DFT results

| crystal | symmetry | system | functional | mean lattice thermal conductivity at 300 K by the Boltzmann equation in a learned potential [W/(m K)] | lattice thermal conductivity in its best direction at 300 K by the Boltzmann equation in a learned potential [W/(m K)] | lattice thermal conductivity in its worst direction at 300 K by the Boltzmann equation in a learned potential [W/(m K)] | ratio of the best direction's lattice thermal conductivity to the worst's at 300 K by the Boltzmann equation in a learned potential | mean lattice thermal conductivity with one isotope of each element at 300 K by the Boltzmann equation in a learned potential [W/(m K)] | mean width of the phonons, as a share of their frequency, at 300 K by the Boltzmann equation in a learned potential [%] |
|---|---|---|---|---|---|---|---|---|---|
| chalcopyrite CuBSe2 | - | temperature: 300 | Boltzmann equation in PET-MAD, on a structure that the potential relaxed and DFT didn't | 6.46 | 6.98 | 6.21 | 1.12 | 6.67 | 1.46 |
| SnZrO4 | Cmmm, no. 65 | temperature: 300 | Boltzmann equation in PET-MAD, on a structure that the potential relaxed and DFT didn't | 29.36 | 39.81 | 23.19 | 1.72 | 30.26 | 1.25 |